DFT results

r2SCAN on r2SCAN+rVV10 geometries predicts that a surface Ru atom (bonded to O and 9 Ru, and to 2 C and Cr of the adsorbate; 0.9 Å below the adsorbate-free surface's top heavy atom) beside reacted Cr(CO)6 (split into C5CrO5 (on Ru) and CO (on Ru)) on (2×2)-O/Ru(0001) (0.25 ML, hcp hollow) (areal coverage of 0.99 per square nanometer) (remark: other products may be lower) has a ground-state Bader charge of Ru of 0.34 e and a final-state partial charge on Ru from Bader analysis, including the charge of the core hole of 0.02 e.
r2SCAN on r2SCAN+rVV10 geometries gives a surface Ru atom (bonded to 6 Al and 4 Ru, and to N and Ta of the adsorbate; 0.3 Å above the adsorbate-free surface's top heavy atom; one of 2 alike) beside reacted Ta(NMe2)5 (split into C8H24N4Ta (on Al and Ru), C2H5N (on Al and Ru) and H (on Ru)) on clean RuAl(110) (areal coverage of 1.00 per square nanometer) (remark: other products may be lower) a ground-state Bader charge of Ru of -1.48 e, a final-state partial charge on Ru from Bader analysis, including the charge of the core hole of -1.37 e and an initial-state Ru 3d5/2 CLS range over like atoms (max − min) of 0.09 eV.